Formula	System	Functional	Relative change in the (0001) interplanar spacing [%]
berlinite-type gallium phosphate	under biaxial strain of +2.4% in the (0001) plane	DFT (PBE)	-1.252